## H2S adsorbed on OH-terminated amorphous InGaZnO4 (6.9 OH nm⁻²), coverage 0.86 per nm², reacted: split into SH (on Zn) and H (on O), 1 S-H bond opened
ωB97M-V//r2SCAN+rVV10 results
remark: not checked against measurements; one small patch, and a learned potential made the glass; the surface is metastable, as it has a lower form; other products may be lower
adsorption energy with surface reaction, referenced to the gas-phase molecule (exothermic negative): -1.11 eV

## MoF6 adsorbed on bare α-Al2O3(0001), coverage 0.73 per nm², reacted: split into MoF4 (on Al and O) and 2 × F (on Al), 2 Mo-F bonds opened
rev-vdW-DF2//r2SCAN+rVV10 results
remark: not checked against measurements; other products may be lower
adsorption energy with surface reaction, referenced to the gas-phase molecule (exothermic negative): -3.68 eV

## CF2 adsorbed on CH3-terminated Si(111), with one CH3 on each top Si atom, coverage 0.87 per nm², reacted: C2H3F2 (with CH3 from the surface, on Si)
rev-vdW-DF2//r2SCAN+rVV10 results
remark: not checked against measurements; other products may be lower
adsorption energy with surface reaction, referenced to the gas-phase molecule (exothermic negative): -2.03 eV

## XeF2 on clean Ru(0001), coverage 0.99 per nm², reacted: split into Xe (on Ru) and 2 × F (on Ru), 2 Xe-F bonds opened
r2SCAN+rVV10 results
remark: this method missed its lab check
adsorption energy with surface reaction, referenced to the gas-phase molecule (exothermic negative): -5.58 eV

## CF2 adsorbed on NH2/NH3-terminated AlN(0001), 3 NH2 and 1 NH3 per 4 top Al atoms, coverage 1.00 per nm², reacted: CHF2 (with H from the surface, on N)
rev-vdW-DF2//r2SCAN+rVV10 results
remark: not checked against measurements; the slab has an unscreened polarization field; other products may be lower
adsorption energy with surface reaction, referenced to the gas-phase molecule (exothermic negative): -2.71 eV

## hexafluoroacetylacetone (enol) adsorbed on bare bixbyite Y2O3(111), coverage 0.52 per nm², reacted: split into C5HO2F6 (on Y) and H (on O), 1 O-H bond opened
r2SCAN+rVV10 results
remark: not checked against measurements; other products may be lower
adsorption energy with surface reaction, referenced to the gas-phase molecule (exothermic negative): -3.97 eV

## Si2Cl6 on clean Mo(110), coverage 0.89 per nm², reacted: split into 2 × SiCl (on Mo) and 4 × Cl (on Mo), 1 Si-Si and 4 Si-Cl bonds opened
vdW-DF2 results
remark: the same calculation in r2SCAN+rVV10 missed its lab check; other products may be lower
adsorption energy with surface reaction, referenced to the gas-phase molecule (exothermic negative): -6.42 eV

## HCl adsorbed on Ir(111), with a quarter layer of O in fcc hollows (2×2), coverage 0.98 per nm², reacted: split into Cl (on Ir) and H (on Ir), 1 Cl-H bond opened
RPBE results
remark: not checked against measurements; other products may be lower
adsorption energy with surface reaction, referenced to the gas-phase molecule (exothermic negative): -0.58 eV

## B2H6 adsorbed on bare Rh(111), coverage 1.01 per nm², reacted: split into B2H5 (on Rh) and H (on Rh), 2 B-H bonds opened
r2SCAN+rVV10 results
remark: this method missed its lab check
adsorption energy with surface reaction, referenced to the gas-phase molecule (exothermic negative): -3.23 eV

## Sr(C5Me5)2 adsorbed on α-cristobalite SiO2(101) with 4.9 single silanols per nm², coverage 0.61 per nm², reacted: split into SrC10H15 (on O) and C10H16 (with H from the surface, unbound), 5 Sr-C bonds opened
ωB97M-V//r2SCAN+rVV10 results
remark: the same calculation in r2SCAN+rVV10 missed its lab check; other products may be lower
adsorption energy with surface reaction, referenced to the gas-phase molecule (exothermic negative): -2.52 eV

## HCl/hydroxylated wz-ZnO(0001) with a bridging OH coverage of 5.6 nm⁻², coverage 0.92 per nm², reacted: split into Cl (on Zn) and H (on O), 1 Cl-H bond opened
ωB97M-V//r2SCAN+rVV10 results
remark: not checked against measurements; the slab has an unscreened polarization field
adsorption energy with surface reaction, referenced to the gas-phase molecule (exothermic negative): -2.36 eV

## hexafluorobutadiene adsorbed on hydroxylated monoclinic HfO2(-111), with 2.3 terminal OH, 2.3 bridging OH and 2.3 H2O per nm², coverage 0.76 per nm², reacted: split into F (on Hf) and C4F5 (on O), 1 C-F bond opened
ωB97M-V//r2SCAN+rVV10 results
remark: not checked against measurements; other products may be lower
adsorption energy with surface reaction, referenced to the gas-phase molecule (exothermic negative): -2.41 eV

## ZrCp(NMe2)3 adsorbed on hydroxylated anatase TiO2(001), with 4.7 terminal OH per nm², coverage 0.78 per nm², reacted: ZrC11H24N3 (with H from the surface, on O)
ωB97M-V//r2SCAN+rVV10 results
remark: not checked against measurements; the real surface's reconstruction is left out; other products may be lower
adsorption energy with surface reaction, referenced to the gas-phase molecule (exothermic negative): -2.25 eV

## SiMe2(NMe2)2 adsorbed on bare Si0.5Ge0.5(100), with buckled dimers (p(2×2)), coverage 0.82 per nm², reacted: split into SiC4H12N (on Ge and Si) and C2H6N (on Si), 1 Si-N bond opened
rev-vdW-DF2//r2SCAN+rVV10 results
remark: the same calculation in r2SCAN+rVV10 missed its lab check; one random arrangement of the alloy; other products may be lower
adsorption energy with surface reaction, referenced to the gas-phase molecule (exothermic negative): -2.25 eV

## SiH2Cl2/hydroxylated bixbyite In2O3(111), bridging OH density 3.4 nm⁻², coverage 0.56 per nm², reacted: split into SiHCl2 (on O) and H (on O), 1 Si-H bond opened
rev-vdW-DF2//r2SCAN+rVV10 results
remark: not checked against measurements; electrons probably enter the slab's conduction band, so it's sensitive to the cell and method; other products may be lower
adsorption energy with surface reaction, referenced to the gas-phase molecule (exothermic negative): -1.70 eV

## SiH2Cl2 on clean Al(111), coverage 0.91 per nm², reacted: split into SiH2Cl (on Al) and Cl (on Al), 1 Si-Cl bond opened
rev-vdW-DF2 results
remark: the same calculation in r2SCAN+rVV10 missed its lab check; other products may be lower
adsorption energy with surface reaction, referenced to the gas-phase molecule (exothermic negative): -1.00 eV

## PH3 on bare beta-Si3N4(0001), coverage 0.67 per nm², reacted: split into PH2 (on Si) and H (on N), 1 P-H bond opened
rev-vdW-DF2//r2SCAN+rVV10 results
remark: not checked against measurements; the surface is metastable, as it has a lower form; other products may be lower
adsorption energy with surface reaction, referenced to the gas-phase molecule (exothermic negative): -2.02 eV

## AlMe2Cl adsorbed on bare rutile GeO2(110), coverage 0.93 per nm², reacted: split into AlCH3Cl (on O) and CH3 (on Ge), 1 Al-C bond opened
HSE06-D3//r2SCAN+rVV10 results
remark: not checked against measurements; depends on the slab's thickness; counts from the monomer, though the vapour can be largely dimers; other products may be lower
adsorption energy with surface reaction, referenced to the gas-phase molecule (exothermic negative): -3.78 eV

## HCOOH/r-SnO2(110) (clean), coverage 0.78 per nm², reacted: split into CHO2 (on Sn) and H (on O), 1 O-H bond opened
ωB97M-V//r2SCAN+rVV10 results
remark: depends on the slab's thickness; other products may be lower
adsorption energy with surface reaction, referenced to the gas-phase molecule (exothermic negative): -3.19 eV

## GeCl4 adsorbed on TiN(111) terminated by a NH monolayer that continues the N sublattice, coverage 1.08 per nm², reacted: split into GeCl3 (unbound) and Cl (on Ti), 1 Ge-Cl bond opened
rev-vdW-DF2 results
remark: not checked against measurements; an idealized termination; other products may be lower
adsorption energy with surface reaction, referenced to the gas-phase molecule (exothermic negative): -1.62 eV

## Si2Cl6/m-ZrO2(-111) (clean surface), coverage 0.75 per nm², reacted: split into Si2Cl4 (on O and Zr) and 2 × Cl (on Zr), 2 Si-Cl bonds opened
HSE06-D3//r2SCAN+rVV10 results
remark: not checked against measurements; other products may be lower
adsorption energy with surface reaction, referenced to the gas-phase molecule (exothermic negative): -4.65 eV

## N2O adsorbed on the clean, buckled-dimer Ge(100)-p(2×2) surface, coverage 0.78 per nm², reacted: split into N2 (unbound) and O (on Ge), 1 N-O bond opened
RPBE-D3//r2SCAN+rVV10 results
remark: the same calculation in r2SCAN+rVV10 missed its lab check; other products may be lower
adsorption energy with surface reaction, referenced to the gas-phase molecule (exothermic negative): -2.73 eV

## SF4 adsorbate on a clean NiSi(010) substrate, space group Pnma (No. 62, standard setting), b shortest, coverage 0.89 per nm², reacted: split into SF2 (on Ni) and 2 × F (on Si), 2 S-F bonds opened
r2SCAN+rVV10 results
remark: not checked against measurements; the thin slab distorts; the surface is metastable, as it has a lower form; other products may be lower
adsorption energy with surface reaction, referenced to the gas-phase molecule (exothermic negative): -5.68 eV

## SiMe3(OEt) adsorbed on bare α-MoO3(010), coverage 0.77 per nm², reacted: split into SiC4H11O (on O) and CH3O (with O from the surface, unbound), 1 Si-C bond opened
rev-vdW-DF2//r2SCAN+rVV10 results
remark: not checked against measurements; other products may be lower
adsorption energy with surface reaction, referenced to the gas-phase molecule (exothermic negative): -0.65 eV